compound; symmetry; method; result
K2MoI4Cl2; C2/m; r2SCAN+U+rVV10; "nearest-neighbour bond length d(Mo–Cl) 2.37 Å; nearest-neighbour bond length d(Mo–I) 2.80 Å; nearest-neighbour bond length d(K–Cl) 3.25 Å"
Sn6PSe3S2; C2/m; r2SCAN+rVV10; "nearest-neighbour bond length d(Sn–P) 2.81 Å; nearest-neighbour bond length d(Sn–S) 2.86 Å; nearest-neighbour bond length d(Sn–Se) 2.90 Å"
EuAu₂Cl₈; I422; r2SCAN+rVV10; "nearest-neighbour bond length d(Au–Cl) 2.33 Å; nearest-neighbour bond length d(Eu–Cl) 2.91 Å"
Cs₂Lu₂Sb₂S; I4/mmm; r2SCAN+rVV10; "nearest-neighbour bond length d(Lu–S) 2.55 Å; nearest-neighbour bond length d(Lu–Sb) 3.21 Å; nearest-neighbour bond length d(Cs–S) 3.52 Å"
Ca₂CeThP₄; P2/m; r2SCAN+rVV10; "nearest-neighbour bond length d(Ce–P) 2.86 Å; nearest-neighbour bond length d(Th–P) 2.89 Å; nearest-neighbour bond length d(Ca–P) 2.96 Å"
Na₂Li₂TiSe₄; I-42m; r2SCAN+rVV10; "nearest-neighbour bond length d(Ti–Se) 2.37 Å; nearest-neighbour bond length d(Li–Se) 2.60 Å; nearest-neighbour bond length d(Na–Se) 2.83 Å"
NiCr₃(PO₄)₆; P1; r2SCAN+U; "nearest-neighbour bond length d(P–O) 1.51 Å; nearest-neighbour bond length d(Cr–O) 1.80 Å; nearest-neighbour bond length d(Ni–O) 1.89 Å"
Ca₂Rh₃O₈; C2/m; r2SCAN meta-GGA; "nearest-neighbour bond length d(Rh–O) 1.94 Å; nearest-neighbour bond length d(Ca–O) 2.30 Å"
Sr₆In₃Al; P2₁/m; r2SCAN meta-GGA; "nearest-neighbour bond length d(Sr–Al) 3.19 Å; nearest-neighbour bond length d(Sr–In) 3.34 Å; first-neighbor distance r(In–In) 3.48 Å"
SrCa₈Ir₂; C2/m; r2SCAN meta-GGA; "nearest-neighbour bond length d(Ca–Ir) 2.92 Å; nearest-neighbour bond length d(Sr–Ca) 3.95 Å"
Rb₂Li₃GaO₄; Ibam; r2SCAN meta-GGA; "nearest-neighbour bond length d(Ga–O) 1.87 Å; nearest-neighbour bond length d(Li–O) 1.96 Å; nearest-neighbour bond length d(Rb–O) 3.10 Å"
Zn₂Ta₂VO₈; C2/c; r2SCAN+U; "nearest-neighbour bond length d(Ta–O) 1.84 Å; nearest-neighbour bond length d(Zn–O) 1.94 Å; nearest-neighbour bond length d(V–O) 2.10 Å"